DFT results

formula & symmetry & theory & result \\
\hline
cubic TaRu$_{3}$ & Pm$\bar{3}$m, cubic & PBEsol & formation energy -0.2 eV per atom \\
tetragonal BeHf$_{8}$Te$_{4}$ & I$\bar{4}$2m, tetragonal & r2SCAN+rVV10 & formation energy -0.4 eV per atom \\
hexagonal ScMn$_{6}$Sn$_{6}$ & P6/mmm, hexagonal & r2SCAN & density 7.41 g/cm³; energy above competing phases 3 meV/atom; states at Fermi level 0.55 per eV per atom \\
orthorhombic NiMo$_{2}$O$_{7}$ & P2$_{1}$2$_{1}$2, orthorhombic & r2SCAN+U & magnetic moment 0.0 μB per atom \\